Simulation summary

Calculations on NaO2Ta (No. 194) (temperature: 300) with DFT (r2SCAN) yield a κ_L along the highest-κ direction at room temperature (r2SCAN, BTE) of 65.88 W/(m K), an average LTC at room temperature excluding isotope scattering, from r2SCAN Boltzmann transport calculations of 46.31 W/(m K), a 4-phonon to total scattering rate ratio for heat-carrying modes (phonon BTE, r2SCAN, 300 K) of 5.0 %, a r2SCAN BTE mean free path Λ_50 at 50% thermal conductivity accumulation at room temperature of 70.2 nm, a BTE-calculated LTC along the a axis at room temperature using r2SCAN of 65.88 W/(m K) and a b-axis κ_l at room temperature obtained by solving the BTE with the r²SCAN functional of 65.88 W/(m K).
With Boltzmann equation in r2SCAN, we obtain for Al2O6Se (No. 150) (temperature: 300) a r²SCAN-calculated mean κ_ph at room temperature of 18.3 W/(m K), a worst-direction phonon thermal conductivity k_ph at room temperature (Boltzmann transport, r2SCAN) of 17.76 W/(m K), a κ_L,max/κ_L,min at room temperature (r2SCAN, BTE) of 1.10, an average phonon broadening relative to mode frequency at room temperature from the BTE with the r2SCAN functional of 0.72 % and a wave-like tunneling fraction of the lattice thermal conductivity at room temperature from the Boltzmann transport equation with r2SCAN of 4.35 %.
Calculations on Zr2TaB6 (P6/mmm) (spin-orbit: if heavy) with the Boltzmann equation for a metal (r2SCAN, scaled by Ziman's formula, with PBEsol's spin-orbit correction) yield a phonon contribution to the resistivity at 77 K from Ziman's formula with the r2SCAN functional and any spin-orbit coupling (SOC) correction of 0.50 uOhm cm.
Calculations on O4RuV (No. 7) with DFT (r2SCAN) yield a theoretical band gap of 0.00 eV.